Computed values

When CaF₂ (space group #225) (fluorite structure, uniaxial tension along [100], all other stress components relaxed) is calculated with r2SCAN (remark: this method missed its lab check; in r2SCAN an instability sets in before the peak), the ideal tensile strength (first maximum of the true stress) is 41.4 GPa and the ideal strength normalized by Young's modulus is 0.274. We ran r2SCAN on L21 Cu₂InSc (remark: not checked against measurements) and found that its specific Sharvin conductance, (001) plane is 0.532 ×10¹⁵ S/m², its specific Sharvin conductance, (110) plane is 0.543 ×10¹⁵ S/m², its specific Sharvin conductance, (111) plane is 0.580 ×10¹⁵ S/m² and its mean ballistic G/A, averaged over all planes is 0.554 ×10¹⁵ S/m². We ran HSE06 (partly with r2SCAN force constants) + T-matrix and Boltzmann transport on Mg incorporated on the Si sublattice in zincblende GeSi (modeled as ordered, charge state q = -2, no phonon scattering by electrons or holes) (remark: the same calculation in r2SCAN missed its lab check on dopants that give free carriers; the change in the bonds probably reaches beyond the atoms calculated; the real, disordered material conducts heat much less well) and found that its defect concentration nd that lowers κL by 10% at 300 K is 2.6e+18 per cm³ and its defect concentration nd that lowers κL by 50% at 300 K is 4.8e+19 per cm³. We ran r2SCAN+rVV10 + SOC on single Ti adatom on a freestanding 1T-ZrS₂ monolayer (remark: such values missed their lab check) and found that its (-1/0) CTL above the VBM is 1.50 eV, its (-1/0) CTL below the CBM is 0.00 eV, its absolute (0/-1) transition level (vacuum level = 0) is -5.26 eV, its (-2/-1) CTL above the VBM is 1.77 eV, its (-2/-1) CTL below the CBM is -0.28 eV and its absolute (-1/-2) transition level (vacuum level = 0) is -4.98 eV. When tetragonal (P42/nmc) Hf0.5Zr0.5O2 with Si on 12.5% of the cation sites (stress-free, one quasi-random Hf14Zr14Si4O64 cell) is calculated with PBEsol (remark: not checked against measurements; the tetragonal cell is distorted, and is tetragonal only on average), the calculated energy gap (counting any defect levels) is 4.0 eV. We ran r2SCAN on r2SCAN+rVV10 geometries on a surface Ru atom (bonded to O and 9 Ru, and to C of the adsorbate; 1.0 Å below the adsorbate-free surface's top heavy atom; one of 2 alike) beside reacted AlMe3 (split into C2H6Al (on O and Ru) and CH3 (on Ru)) on Ru(0001)-p(2×2)-O (θ = 1/4, hcp sites) (adsorbed at an areal density of 0.99/nm²) (remark: other products may be lower) and found that its net Bader charge of the ruthenium atom in the ground state is 0.30 e and its QTAIM charge of Ru in the presence of the core hole, including the hole's charge is -0.02 e. We ran RPBE on r2SCAN geometries on vacancy-assisted Al migration in B₂Zr (space group #191) (Zr-substitutional, in a pair with V_Zr, rich limits at Δμi = 0 or zero vacancy formation energy, whichever is reached first, without other compounds) (remark: the same calculation in r2SCAN missed its lab check; may not be converged with the cell's size; diffusion in real samples may be far faster) and found that its diffusion activation energy at the equilibrium vacancy concentration under Zr-rich conditions is 9.74 eV and its diffusion activation energy at the equilibrium vacancy concentration under B-rich conditions is 6.76 eV. We ran r2SCAN+rVV10 on a free-standing (1̄11) slab of monoclinic (P21/c) ZrO₂ with 6 cation layers (bare, doped with 1 Al for Zr and 1 interstitial H per 44 Å² cell, dopants in the second cation layer) (remark: this method missed its lab check) and found that its E(Al in the given layer) − E(Al at the film center) is -0.241 eV per Al. We ran PBEsol on r2SCAN+rVV10 geometries on a Pca2_1 Hf₀.₅Zr₀.₅O₂ (001) slab in vacuum (6 cation layers) (polar axis along c, alternating Hf/Zr layers, 1 F⁻ added to the positive face and 1 F substituted for O on the negative face per 1×2 cell (53 Å²)) (remark: not checked against measurements; includes the effect of the field from its faces' net charge; rough, as the bare film leaves this phase) and found that its reaction energy per pair of surface charges added to the bare film, consuming HF and releasing H₂O (negative = favorable) is -1.050 eV. When interstitial H near the interface of amorphous SiO₂ on amorphous InGaZnO₄ (model 2) (5.0 Å from interface 2 in a-SiO₂, bonded to 1 O for q = +1 and to 1 Si for q = -1, EF at the VBM of a-InGaZnO₄, relative to H₂ molecules) is calculated with r2SCAN (remark: one site in one model; not checked against measurements), the E^f (q = +1) is -1.36 eV, the E^f (q = 0) is 2.87 eV and the E^f (q = -1) is 3.93 eV. We ran r2SCAN+rVV10 on Pca2₁ HfO₂ (film orientation (011), biaxial strain 0%, switching mode uniform, path via Pbcm with O through the cation planes) (remark: not checked against measurements) and found that its polarisation switching barrier is 170.5 meV per formula unit, its half the switched polarization along c is 68.1 μC/cm2 and its spontaneous polarization in the film thickness direction is 48.1 μC/cm2. When H_i in a-In-Zn-O (In:Zn = 1:2) (averaged over sites) is calculated with HISS (remark: a learned potential made the glass; not checked against measurements; only 5 of 28 sites gave a value; in r2SCAN it would probably ionise first at some sites; a larger cell would probably lower r2SCAN's barrier at most sites), the smallest single-jump barrier for metal-bonded H to form a hydroxyl group, charge state -1 is 1.21 eV. We ran optB88-vdW//rev-vdW-DF2 on H₂ on CH₂CHCH₂-precovered Mo(110) (1.8 CH₂CHCH₂/nm²) (A = 1.12 nm²) (remark: the same calculation in rev-vdW-DF2 missed its lab check on clean surfaces; it may split as it lands) and found that its adsorption energy difference from the bare surface (positive if weaker) is 0.01 eV. We ran PBEsol on O-vacancy-assisted migration of O-site F in hexagonal La₂O₃ (space group #164) (path: the lowest for long-range travel within one plane, charge +3) (remark: the pair may not be bound; a rival form or path lies close; not checked against measurements) and found that its pressure derivative of the migration barrier, dE_m/dP is 4.4 Å3, its biaxial strain sensitivity of the activation energy for migration, (001) plane, tension positive is -52 meV/%, its minimum strain derivative of the migration barrier over orientations, uniaxial stress along [100] (tensile strain positive) is -24 meV/% and its maximum strain derivative of the migration barrier over orientations, uniaxial stress along [100] (tensile strain positive) is -1 meV/%. We ran transition-state theory on optB88-vdW//r2SCAN+rVV10 on tetrakis(dimethylamido)zirconium adsorbed on amorphous Al2O3 with 7.2 OH per nm² (1.11 nm² cell, gas at 10 Pa) (remark: not checked against measurements; crowded by its periodic images; includes a surface proton's move; one patch of a glass that a learned potential made; the slab has a lower form) and found that its log10 θ_mol,eq (fractional, non-reactive) at 250 °C is -0.2. When an intermediate of the gas-phase ligand exchange HfF4 + BH3 → HfHF3 + BH2F (singlet, with both the old and the new bonds) is calculated with ωB97X-D3(BJ), the ΔS with respect to the free reactants at 298 K and 1 bar is -132.5 J/(mol K), the Hf–B distance for the extra bond between the two reactants is 2.39 Å, the Mayer bond order of the extra hafnium–boron bond connecting the two reactant fragments is 0.32, the Hf–H distance for the extra bond between the two reactants is 2.22 Å, the Mayer bond order of the extra hafnium–hydrogen bond connecting the two reactant fragments is 0.23 and the Hirshfeld partial charge summed over the first reactant's atoms is 0.06 e. When an In atom (bonded to 6 O; 2.84 Å from the defect) at interstitial H (charge -1; as H on metal; nearest metals In at 1.8 Å, Ga at 2.1 Å, Ga at 2.6 Å, Ga at 2.8 Å and Ga at 2.8 Å) in InGaZnO₄ (amorphous, quench rate = 3 K/ps) is calculated with LAK on r2SCAN geometries (remark: such values missed their lab check, which had only other elements; a learned potential made the glass; usually not the lowest form at this charge; includes a lasting rearrangement of the glass), the ¹¹⁵In NMR quadrupolar coupling parameter C_Q is 209 MHz. When HF-mediated In–O bond scission in [In(OH)₃–OSi(OH)₃]⁻ (In silicate cluster model) in water (extra explicit waters: 3, etchant: 1 M, path: new group binds to the metal first) is calculated with LC-ωPBE-D3(BJ)/SMD//B3LYP-D4 (remark: this method missed its lab check; includes the metal's uptake of water; the metal may hold too few waters; forms with a further bridge, which can be much lower, were left out), the Gibbs free energy of the reactant complex relative to the separated reactants at 25 °C is -25.8 kJ mol⁻¹, the G(TS1) − G(separated reactants) for In–F formation at 25 °C is 0.3 kJ mol⁻¹, the relative free energy ΔG of IM1 at 25 °C (bond still intact, new ligand other than water at the metal centre, separated reactants taken as zero) is -31.6 kJ mol⁻¹, the ΔG(separated reactants → TS2) at 25 °C with 2 H transfers in TS2 is 1.2 kJ mol⁻¹, the relative Gibbs energy ΔG of INT2 (bond uncleaved, incoming non-water group bound to the metal, 25 °C, separated reactants as zero) is -15.0 kJ mol⁻¹ and the G_rel of the 3rd TS (In-O bond-breaking step, T = 25 °C, zero at isolated reactants) is -4.3 kJ mol⁻¹. We ran binary-encounter-Bethe (BEB) theory on Hartree-Fock orbitals with an ωB97M-V threshold on gaseous B(CO) (name: carbonylboron) (remark: not checked against measurements) and found that its maximum total ionisation cross section by electron impact is 4.58 Å² and its electron energy at the ionization cross section maximum is 80 eV. We ran LAK on PtSiZr (space group #62) (DFT-r2SCAN optimised structure, b0 < a0 < c0) and found that its specific Sharvin conductance, (001) plane is 0.0498 ×10¹⁵ S/m², its specific Sharvin conductance, (100) plane is 0.0445 ×10¹⁵ S/m², its specific Sharvin conductance, (010) plane is 0.0645 ×10¹⁵ S/m², its specific Sharvin conductance, (110) plane is 0.0616 ×10¹⁵ S/m², its specific Sharvin conductance, (101) plane is 0.0477 ×10¹⁵ S/m² and its specific Sharvin conductance, (011) plane is 0.0616 ×10¹⁵ S/m². When Sb substituting for Si at the (114)[1-10] symmetric tilt grain boundary in C11b WSi2 (substituting on the most compressed Si site, one solute atom per 0.82 nm²) is calculated with r2SCAN (remark: not checked against measurements), the E_seg relative to a substitutional site in bulk WSi₂ (negative if bound) is 0.26 eV. We ran r2SCAN on interstitial O in a stack of monoclinic HfO2(010) between Mo(110) electrodes with 5.6 more O per nm² (N = 9.4×10¹³ cm⁻², inside the electrode at 3.3 Å from interface 1) (remark: one site in one model; only its sign was checked against measurements) and found that its Δφbn (positive if EWF rises) is 0.00 eV. We ran LDA on r2SCAN+rVV10 geometries on a free-standing (100) film of 4 cation layers cut from body-centred tetragonal (P42/mnm) AlN (Miller indices referred to a 5.3 × 5.3 × 3.1 Å cell, clean surface) (remark: not checked against measurements) and found that its E_surf (mean of both faces) is 1.8 J m-2, its energy referenced to the bulk hexagonal wurtzite (P63mc) crystal is 532.5 meV per cation, its energy of the crystal that it was cut from relative to the bulk wurtzite (P63mc) phase is 81.2 meV per cation and its absolute vacuum-level difference between the two surfaces is 0.00 eV. We ran r2SCAN+rVV10 on the etch step (*O)2SiF2 + CF3(g) → (*O)SiF2(CF3) + *O• (CF3• breaking the Si-O back bond, from the Si side) on amorphous SiO2 with 4.1 F per nm² (at a site with one Si that starts bonded to F at 1.56, F at 1.58, O at 1.60 and O at 1.61 Å, whose 1.61 Å bond breaks, 1.45 nm² cell) (remark: one patch of a glass that a learned potential made; one site of one small amorphous model; the surface is metastable, as it has a lower form) and found that its ZPE(TS) − ZPE(adsorbed reactant) is -0.05 eV, its zero-point correction to the barrier measured from the separated reactants is -0.03 eV, its zero-point contribution to the adsorption energy of the reactant is 0.03 eV and its vibrational zero-point correction to the product energy with respect to the infinitely separated reactants is -0.01 eV.